Simulation summary

ωB97X-D3(BJ) predicts that gaseous SiMe(OH)⁻ (doublet, anion of: hydroxo(methyl)silicon) (remark: more diffuse functions might bind the anion more; the ion is at best metastable) has a Hirshfeld charge on the Si atom of -0.42 e, a Hirshfeld charge on the methyl ligand of -0.30 e, a Hirshfeld charge on the hydroxo ligand of -0.28 e, a Hirshfeld spin population on the Si atom of 0.82, a Hirshfeld spin population on the methyl ligand of 0.10 and a Hirshfeld spin population on the hydroxo ligand of 0.08.
transition-state theory on r²SCAN+rVV10 predicts that the reaction [C6H6N]* + RuCp2 → C5H5* + [C6H6N]Ru(C5H5) (RuCp2 = bis(cyclopentadienyl)ruthenium) at a full inhibitor layer of aniline (bound by aniline → C6H6N* + ½ H2; 5.4 per nm²) on clean copper (111) surface (1.48 nm² supercell, gas pressure 10 Pa) (remark: not checked against measurements; a higher saddle may lie on the way; a surface atom is drawn up, over an unknown barrier; an inhibitor lifts off the surface, over an unknown barrier; from a constrained structure, not a true saddle; includes a rearrangement of the surface; the products lie above the transition state; the top may be a constrained point on the way into the layer; with estimated vibrations) has a log10 of the prefactor of the reaction from the adsorbed state in s⁻¹ (250 °C) of 12.7 and a log10 of the rate constant of the reaction from the adsorbed state in s⁻¹ (250 °C) of -23.1.
DD-PBE0 on r²SCAN+rVV10 geometries predicts that perovskite-type CaTiO3 in which lanthanum replaces 2 of the calcium atoms and scandium replaces 2 of the titanium atoms in 8 formula units (space group P1, single quasi-random configuration, relaxed stress-free cell) (remark: not checked against measurements) has a calculated band gap of 3.80 eV.
a mean-field microkinetic model on rev-vdW-DF2 (worse than guessing on published processes) gives the Mo((CH3)3CN)2(N(CH3)2)2/purge/Zn(C2H5)2/purge sequence for thermal ALD of Mo on Mo(110) (doses: 10 Pa for 2 s then 100 Pa for 10 s, with 5 s purges) (remark: this model missed its lab check; the model has no sink for the precursor's carbon, so any that stays limits growth; no growth of Mo, with solid C favoured; that may be false, as this functional puts deposition too far uphill; not yet steady) a net Mo growth per cycle (200 °C) of 0.00 atoms/nm².
r²SCAN + Boltzmann transport gives tetragonal Pt2CuIn (P4/mmm) (remark: this method missed its lab check) an electron mean free path at 295 K, as ρλ over the phonon-limited resistivity (along a) of 20.6 nm, an electron mean free path at 295 K, as ρλ over the phonon-limited resistivity (along c) of 21.7 nm, a current-weighted electron mean free path at 295 K (along a) of 21.9 nm and a current-weighted electron mean free path at 295 K (along c) of 23.1 nm.
r²SCAN on HSE06 geometries predicts that nitrogen-site germanium in AlN (charge +1, spin 1, about Cs symmetry, nucleus: Al with 3 N at 1.86 to 1.88 Å and 1 Ge at 2.28 Å, 2.28 Å from the atom with the most spin) (remark: the sign means little, as η is near 1) has a quadrupole coupling eQVzz/h of ²⁷Al of -4.49 MHz.
transition-state theory with Eckart tunneling on ωB97M-V//ωB97X-D3(BJ) gives the gas-phase ligand exchange AlH(CH3)2 + SiCl4 → AlH(CH3)Cl + SiCl3CH3 (remark: not checked against measurements) a log10 of the rate constant in cm³ molecule⁻¹ s⁻¹ (100 °C, high-pressure limit) of -26.8, a log10 of the rate constant in cm³ molecule⁻¹ s⁻¹ (200 °C, high-pressure limit) of -24.3, a log10 of the rate constant in cm³ molecule⁻¹ s⁻¹ (300 °C, high-pressure limit) of -22.7 and a log10 of the rate constant in cm³ molecule⁻¹ s⁻¹ (400 °C, high-pressure limit) of -21.5.
ωB97M-V//ωB97X-D3(BJ) gives gaseous SI (name: sulfur monoiodide) a change in the cation's energy on relaxing from the neutral's geometry of -0.07 eV and a change in the anion's energy on relaxing from the neutral's geometry of -0.09 eV.
r²SCAN+rVV10//rev-vdW-DF2 gives cyclo-CH2CH2CHCHCH_ads at the Ru(0001) surface (remark: the same calculation in rev-vdW-DF2 missed its lab check) a formation energy (against CH4(g) and H2(g)) of 3.86 eV.
rev-vdW-DF2//r²SCAN+rVV10 predicts that HCHO on an unpassivated Si(100) wafer surface, p(2×2) with buckled dimers (undissociated, 0.85 molecules/nm²) (remark: the same calculation in r2SCAN+rVV10 missed its lab check) has an adsorption energy (negative if bound) of -2.38 eV.
HSE06 on r²SCAN geometries gives a Ga atom (bonded to 4 O; 2.49 Å from the defect) at interstitial H (charge +1; as a hydroxyl; nearest metals Zn at 2.4 Å, Ga at 2.5 Å, Zn at 2.6 Å, Zn at 2.8 Å and Zn at 2.9 Å) in amorphous mixed oxide of indium, gallium and zinc in the atomic proportions 1:3:6 (remark: such values missed their lab check; a learned potential made the glass) a quadrupole coupling C_Q of ⁷¹Ga of 15.9 MHz.
PBEsol gives wurtzite AlN with In on 50% of the cation sites (stress-free, one quasi-random Al24In24N48 cell) (remark: the same calculation in r2SCAN+rVV10 missed its lab check) an optical permittivity perpendicular to c of 6.09 and an optical permittivity along c of 6.39.
DD-PBE0 on HSE06 geometries predicts that the titanium interstitial in m-HfO2 (charge +1, spin 1/2, about Ci symmetry, nucleus: Hf with 7 O at 2.05 to 2.24 Å, 2.96 Å from the atom with the most spin, mean of 2 alike) has a net spin on the atom (in its Voronoi cell) of 0.043 electrons.
r²SCAN+rVV10 predicts that the reaction Si-CH3 + H2 → Si-H + CH4 of one molecule with one Si-CH3 bond in Si22C22O33H66 model of organosilicate glass (SiCOH) with a methyl-to-silicon ratio of 1 (at a typical Si–C linkage of 1.85 Å, target Si bonded to 3 O and 1 C, leaving C to 3 H and 1 Si, with Si–C–X angles of 110°, 111° and 112°) (remark: not checked against measurements; the glass is a bond-switching model) has an energy of the molecule beside the bond before it reacts (relative to the free gas and the empty glass) of 0.02 eV.
HSE06 on r²SCAN geometries gives a Zn atom (bonded to 4 O; 3.30 Å from the defect) at an O vacancy holding one H (charge +1; as H on metal; the missing O was bonded to 2 In and 1 Ga; nearest metals Ga at 1.7 Å, In at 2.1 Å, Zn at 3.3 Å, In at 3.4 Å and In at 3.6 Å) in low-density amorphous InGaZnO4 (4.75 g/cm³) (remark: such values missed their lab check; a learned potential made the glass; includes a lasting rearrangement of the glass) a quadrupole coupling C_Q of ⁶⁷Zn of -31.6 MHz.
ωB97M-V//ωB97X-D3(BJ) gives gaseous InMe(CF3) (name: methyl(trifluoromethyl)indium) a root-mean-square radius of the orbital emptied by vertical ionization of 2.0 Å.
PBEsol + transition-state theory with r²SCAN vibrations gives Al vacancy in Re2Al (I4/mmm) (remark: the same calculation in r2SCAN missed its lab check on diffusion in compounds) a log10 of the defect's own diffusion coefficient in cm²/s at 300 °C (in the basal plane) of -29.1.
r²SCAN with spin–orbit coupling gives Li2AgAl (F-43m) (r2SCAN structure) a product ρλ of resistivity and mean free path (constant mean free path) of 8.90 ×10⁻¹⁶ Ω m².
LC-ωPBE-D3(BJ)/SMD//B3LYP-D4 gives the reaction of the HF2⁻ anion with MoO2(OH)–OMoO2OH (model compound for MoO3) that cleaves the Mo–O linkage in water (3 extra explicit H2O, [etchant] = 1 M, incoming ligand coordinates to the metal first) (remark: this method missed its lab check; includes the metal's uptake of water; the metal may hold too few waters; forms with a further bridge, which can be much lower, were left out) a Gibbs energy of the reactant complex relative to the separated reactants (25 °C) of -7.4 kJ/mol, a Gibbs energy of the first transition state relative to the separated reactants (Mo-F forms and H transfer, 25 °C) of 7.9 kJ/mol, a Gibbs energy of the first intermediate relative to the separated reactants (with the bond whole and a new group other than water on the metal, 25 °C) of -20.6 kJ/mol, a Gibbs energy of the second transition state relative to the separated reactants (Mo-F forms and H transfer, 25 °C) of -10.9 kJ/mol, a Gibbs energy of the second intermediate relative to the separated reactants (with the bond whole and a new group other than water on the metal, 25 °C) of -37.4 kJ/mol and a Gibbs energy of the product complex relative to the separated reactants (25 °C) of -2.1 kJ/mol.
PBE0-D3(BJ)//ωB97X-D3(BJ) gives the gas-phase ion-pair formation e⁻ + iBu → iPr⁺ + CH2⁻ + e⁻ (parent molecule: isobutyl radical) (remark: not checked against measurements) a thermochemical threshold energy at 0 K of 10.84 eV.
harmonic transition-state theory on r²SCAN+rVV10//rev-vdW-DF2 gives CHCHCCH* → CHCHC* + CH* on the Ni/Si-terminated NiSi(010) surface (b < a < c) (remark: the same calculation in rev-vdW-DF2 missed its lab check on barriers; a much lower path may exist) a log10 of the forward rate constant in s⁻¹ (200 °C) of -6.2, a log10 of the forward rate constant in s⁻¹ (300 °C) of -2.9, a log10 of the forward rate constant in s⁻¹ (400 °C) of -0.6 and a log10 of the backward rate constant in s⁻¹ (300 °C, per site at unit coverages) of -4.8.
ωB97M-V//ωB97X-D3(BJ) predicts that the gas-phase dissociation As(OMe)3⁺ → As(OMe)2⁺ + OCH3 (remark: not checked against measurements) has a dissociation energy at 0 K of 1.17 eV.
rev-vdW-DF2 predicts that N(CH3)2/Al3Sc(111), Al/Sc-terminated surface (surface cell area 1.16 nm²) (remark: not checked against measurements; the surface itself rearranges) has a mean formation energy per adsorbate (6.0 per nm², against CH4(g), NH3(g) and H2(g)) of 1.59 eV.
RPBE//rev-vdW-DF2 predicts that AlH2(CH3CH(CH3)O) on Al3Ti(110) terminated by aluminum (remark: the same calculation in rev-vdW-DF2 missed its lab check) has an adsorption energy (negative if bound) of -1.58 eV and a formation energy (against Al(s), CH4(g), H2O(g) and H2(g)) of 1.17 eV.
HISS + transition-state theory with a kT/h prefactor predicts that oxygen vacancy near the a-SiO2/a-InGaZnO4 interface (model 2) (6.6 Å into the amorphous InGaZnO4 from interface 1, total charge 0, reaction: the O vacancy + H2 → 2 H on its cations) (remark: one path at one site in one model; not checked against measurements) has a log10 of the zero-point-corrected forward rate per second (at 125 °C) of -2.6, a log10 of the zero-point-corrected forward rate per second (at 400 °C) of 4.0, a log10 of the zero-point-corrected reverse rate per second (at 125 °C) of -14.4 and a log10 of the zero-point-corrected reverse rate per second (at 400 °C) of -3.0.
r²SCAN with semicore states predicts that an In atom (bonded to 6 O at 2.11 to 2.25 Å) in indium gallium oxide (amorphous, 1 In per 1 Ga) (quenched, defect-free, sample ID 1) (remark: such values missed their lab check, which had only other elements; a learned potential made the glass) has a quadrupole coupling C_Q of ¹¹⁵In of -147 MHz.
LDA on r²SCAN+rVV10 geometries gives the Nd-for-Li substitution at a (11-20)-plane 180° domain wall in the R3c phase of LiNbO3 (Y wall, q = +2, defect at rhombohedral fractional coordinates (0.25, 0.25, 0.25) of the non-polar parent, wall area per defect 82 Å²) (remark: not checked against measurements; uncorrected for its images' field, which can attract the wall) a binding energy to the wall (positive if they attract) of 0.119 eV and a size of its energy difference between the two domains of 0.002 eV.
RPBE on rescaled r²SCAN geometries gives interstitial O paired with Mg substituting for Al in cubic Al (Fm-3m) (3.34 Å pair in a 108-site cell, 2 host atoms common to both first shells, O–Al coordination number 4) (remark: not checked against measurements; takes r2SCAN's k-mesh correction, which is too large for this functional; may not be converged with the k-mesh) a binding energy (positive if they attract) of -0.006 eV.
HSE06 ΔSCF on r²SCAN+rVV10 geometries predicts that a surface Si atom (bonded to 4 O, and to S of the adsorbate; 1.5 Å below the adsorbate-free surface's top heavy atom) beside intact adsorbed EtSH on dehydrated a-SiO2 (strained, exposed Si sites, 1.4 free OH nm⁻²) (surface concentration Γ = 0.69 nm⁻²) (remark: its lab check passed, but had no case like this; one small patch, and a learned potential made the glass; the surface is metastable, as it has a lower form; at best metastable, as a reacted form is lower) has a core-level Si 2p3/2 binding energy (from the vacuum level of the adsorbate-free surface, calibrated to one measured line) of 109.36 eV and a core-level Si 2p3/2 binding-energy shift (relative to the substrate's own line) of 0.51 eV.
RPBE-D3//r²SCAN+rVV10 predicts that NF3 on β-Si3N4(0001) with surface coverages of 6.0 NH2/nm² and 6.0 NH/nm² (undissociated, 0.67 molecules/nm²) (remark: not checked against measurements) has an adsorption energy (negative if bound) of -0.15 eV.
r²SCAN with a full core hole gives an O atom (neighbours Zn at 1.94 Å (which has 5 O), Zn at 1.99 Å (4 O), Zn at 2.00 Å (4 O), Zn at 2.01 Å (4 O)) in indium zinc oxide (amorphous, 1 In per 3 Zn) (defect-free quenched configuration #3, spectral broadening 1 eV, measured ZnO peak used as the energy calibration standard) (remark: such values missed their lab check; a learned potential made the glass) an onset of the O K-edge absorption (where the cross-section reaches 0.25 Mb) of 532.27 eV, a centroid of the O K-edge absorption (over 528 to 548 eV) of 538.42 eV, a peak energy of the O K-edge absorption (1st of 3 peaks) of 534.9 eV, a peak energy of the O K-edge absorption (2nd of 3 peaks) of 536.2 eV and a peak energy of the O K-edge absorption (3rd of 3 peaks) of 543.2 eV.
B3LYP-D4/C-PCM with no outer waters gives [Fe(C7H3NO4)(H2O)3]⁺ in aqueous solution (distorted octahedral, sextet, ligand bound by 2 carboxyl O and 1 ring N; ligand, in any protonation state: dipicolinate) a highest harmonic wavenumber of 3810 cm-1.